A Ga atom (neighbours O at 1.77, 1.82, 1.85 and 1.88 Å; nearest metal In at 3.03 Å) in reduced-density amorphous InGaZnO4 (ρ = 4.75 g cm⁻³) (undefected host, quenched structure no. 7) was studied in DFT-r2SCAN (remark: not checked against measurements; a learned potential made the glass), where its ΔEB(Ga 1s, initial state) with respect to the pristine-film Ga average equals -0.70 eV.